Simulation summary

When the (110) surface of AgCuNiSn [F-43m] (6.5 Å film) is calculated with PBEsol, the computed band gap Eg is 0.00 eV.
We ran r2SCAN on a (100)-cut slab of PdNiGeSi (around 8 Å in thickness, indices relative to the ordered structure's axes, outermost Ge exchanged for Ta) and found that its work function Φ is 4.37 eV.
We ran PET-OMAD-S (machine-learned potential) on AlIn5P3As3 [Cm] and found that its bulk modulus B0 is 61 GPa.
When Al2PSb(010) [Cm] (d_slab = 4.1 Å) is calculated with PET-MAD-S 1.6 (machine-learned potential), the surface energy per unit area is 0.59 J m-2.